crystal  space group  system  method  remark  energy of formation [eV]
Ga2Al2NP3  P1  neutral Ga monovacancy (VGa) (next to 1 N), 32-atom simulation cell, with respect to the elemental phases  WC  doubtful: it includes the strain energy of another functional's geometry  3.08
Sr2RuGaN  P4/mmm  neutral N on the Ga site (NGa), 30-atom simulation cell, with respect to the elemental phases  PBEsol  doubtful  1.85
Nb2Cr3Si  P63/mmc  neutral Cr on the Nb site (CrNb), 36-atom simulation cell, with respect to the elemental phases  PET-OMat-S (machine-learned potential)  -  1.16
Hf2Ni3CuAl2  P3m1  neutral interstitial Ni (Ni_i), 32-atom simulation cell, with respect to the elemental phases  PBEsol  -  0.14
TaSi3C4  Amm2  neutral Ta vacancy, 32-atom cell, from the pure elements  r2SCAN+SOC  doubtful: it includes the strain energy of another functional's geometry  2.22
TiNb2WAl12  Cmm2  neutral Nb monovacancy (VNb) (site 1 of 2), 48-atom simulation cell, with respect to the elemental phases  LDA  doubtful: it includes the strain energy of another functional's geometry  2.61
In2Al2PSb3  Pm  neutral In monovacancy (VIn) (next to 1 P and 3 Sb), 32-atom simulation cell, with respect to the elemental phases  r2SCAN  -  1.89
SrO4Cl2  -  neutral Sr monovacancy (VSr) in a sheet, 28-atom simulation cell, with respect to the elemental phases  SCAN  doubtful: it includes the strain energy of another functional's geometry  8.97
LiZn2GaO4  I-42m  neutral Li on the Zn site (LiZn), 32-atom simulation cell, with respect to the elemental phases  HSE06  doubtful: it includes the strain energy of another functional's geometry  1.94
V4AuAlC2  P-6m2  neutral Al vacancy, 32-atom cell, from the pure elements  HSE06  doubtful: it includes the strain energy of another functional's geometry  3.19
SrGd2Al2O7  I4/mmm  neutral Al vacancy, 48-atom cell, from the pure elements  HSE06  doubtful: it includes the strain energy of another functional's geometry  14.31
Ba6PdAg5  C2/m  neutral Ag monovacancy (VAg) (next to 4 Ag, 8 Ba and 2 Pd), 36-atom simulation cell, with respect to the elemental phases  PET-MAD-S 1.6 (machine-learned potential)  -  0.55
InSb5Te9  P3m1  neutral Sb monovacancy (VSb) (site 4 of 5), 45-atom simulation cell, with respect to the elemental phases  rVV10  -  1.72
HfSn3O8  Cm  neutral O monovacancy (VO) (site 8 of 8), 36-atom simulation cell, with respect to the elemental phases  r2SCAN  -  5.18
CaAgZn4  F-43m  neutral Ca-on-Ag antisite, 24-atom cell, from the pure elements  LDA  doubtful: it includes the strain energy of another functional's geometry  -0.77
niobium(V) oxybromide (NbOBr3)  P-421m  neutral Br monovacancy (VBr) (1-fold site), 40-atom simulation cell, with respect to the elemental phases  vdW-DF-C09  doubtful: it includes the strain energy of another functional's geometry  2.48
Hf2TiCN2  P-3m1  neutral Ti vacancy, 24-atom cell, from the pure elements  PET-MAD-S 1.6 (machine-learned potential)  -  3.59
CdCoC2O6  R-3  neutral O monovacancy (VO), 40-atom simulation cell, with respect to the elemental phases  PBEsol  -  4.41
CsBiO2  C2/c  neutral O vacancy, 32-atom cell, from the pure elements  PBEsol  -  3.15
TiCuAl6  P4/mmm  neutral B interstitial defect (B_i), 32-atom simulation cell, with respect to the elemental phases  PET-OMat-S (machine-learned potential)  -  0.72
InAl5Sb6  Pm  neutral Sb monovacancy (VSb) (site 5 of 6), 24-atom simulation cell, with respect to the elemental phases  r2SCAN  -  3.81
In3Al5P6Sb2  Cm  neutral P monovacancy (VP) (site 1 of 6), 48-atom simulation cell, with respect to the elemental phases  MS1  doubtful: it includes the strain energy of another functional's geometry  4.46
Ge3Si8C  Cm  neutral Ge vacancy (next to 2 Ge and 2 Si), 36-atom cell, from the pure elements  r2SCAN+SOC  doubtful: it includes the strain energy of another functional's geometry  1.78
Ti2TaNbC3  R3m  neutral Nb interstitial, 28-atom cell, from the pure elements  WC  doubtful: it includes the strain energy of another functional's geometry  4.83
AgCu2SnSe4  I-42m  neutral Sn-on-Se antisite, 32-atom cell, from the pure elements  r2SCAN  -  1.08
In7As3Sb4  Cm  neutral In monovacancy (VIn) (site 4 of 7), 42-atom simulation cell, with respect to the elemental phases  HSE06  doubtful: it includes the strain energy of another functional's geometry  2.82
Y2Sc4InN7  Imm2  neutral N monovacancy (VN) (site 2 of 7), 28-atom simulation cell, with respect to the elemental phases  PET-OMAD-S (machine-learned potential)  -  2.27
PtV2Te6  -  neutral Te monovacancy (v_Te) (next to 1 Pt and 2 V) in a sheet, 27-atom simulation cell, with respect to the elemental phases  r2SCAN  -  1.21
LiBaP  P63/mmc  neutral Li monovacancy (VLi), 24-atom simulation cell, with respect to the elemental phases  PBEsol+D3(BJ)  doubtful: it includes the strain energy of another functional's geometry  1.88
HfTiIr4Zn2  P4/mmm  neutral Zn monovacancy (VZn) (site 1 of 2), 32-atom simulation cell, with respect to the elemental phases  TM  doubtful: it includes the strain energy of another functional's geometry  2.72
Pb3Cd3S4Se2  Cm  neutral Cd monovacancy (VCd) (next to 4 S), 36-atom simulation cell, with respect to the elemental phases  r2SCAN  -  2.28
La2Ir5B4  Fmmm  neutral Ir monovacancy (VIr) (site 1 of 3), 33-atom simulation cell, with respect to the elemental phases  r2SCAN  -  3.75